bilayer of H-WSTe (Te-W-S from the bottom) on H-WSTe (S-W-Te from the bottom) sliding from AbA BaB to AbA CbC stacking, registry given bottom first, anions in caps by optB86b-vdW (remark: not checked against measurements; sensitive to the choice of valence shells) -> binding energy between AbA BaB-stacked layers 27.00 meV/Å², energy barrier along the sliding pathway from the AbA BaB-stacked structure 53.14 meV per unit cell, interlayer slip barrier per unit area from the AbA BaB-stacked structure 5.489 meV/Å², energy barrier for sliding out of the AbA CbC configuration 0.22 meV per unit cell, peak interlayer shear stress on sliding from AbA BaB stacking 962 MPa